Compound	Symmetry	System	Theory	Remark	Result
Cu12Ga3Ge	Fmm2	+1% biaxial strain in the (100) plane	AM05	-	calculated electronic band gap 0.00 eV
ZnBeSeTe	Pmm2	-3% (010) biaxial strain	r2SCAN	-	low-frequency dielectric constant 9.0
MgPb2ZnTe4	P3m1	-	r2SCAN	-	calculated lowest direct band-gap energy E$_{dir}$ 1.546 eV
hcp elemental iron	-	+1.2% shear, axes [11$\bar{2}$0] and [1$\bar{1}$00]	EAM (force field)	-	strain energy E$_s$ 0.136 meV atom⁻¹; shear stress τ 0.309 GPa
SnGeS$_4$	-	nanosheet, with the lattice vectors of SnGeSe$_4$	HSE06	-	calculated electronic band gap 1.87 eV
MoZrTi$_2$S$_8$	P2/m	-1.5% axial strain in the [100] direction	HSE12	-	largest local magnetic moment (spin contribution) 1.531 μB
Ag2ZnSiTe4	I-4	-	PBEsol	-	electron effective mass m* 0.07 m0
PdCo$_2$Si$_2$	P4/mbm	-	AM05	doubtful: it includes the strain energy of another functional's geometry	ΔE$_f$ -0.67 eV per atom
SnAuCu	R$\bar{3}$m	-	vdW-DF2	-	average DOS within approximately ±0.2 eV of the Fermi level 0.337 states/eV per atom
IrMg$_3$O$_6$	R$\bar{3}$	-2% (0001) biaxial strain	OFR2	-	average DOS within approximately ±0.4 eV of the Fermi level 0.617 states/eV per atom
Pd$_3$Sb$_2$S$_8$	P$\bar{3}$m1	-	r²SCAN+D3(BJ)	-	atomic volume 25.0 Å3/atom
InCaBr$_6$	Fm$\bar{3}$m	-	r2SCAN	-	compression modulus 23 GPa